formula & space group & system & functional & calculated E_gap [eV] \\
\hline
C29H23OP & Cc & pressure: 2 GPa & TASK & 4.07 \\
Ti2CoN2 & I4/mmm & on the lattice of Hf2CoN2 & PBEsol+DMFT & 0.00 \\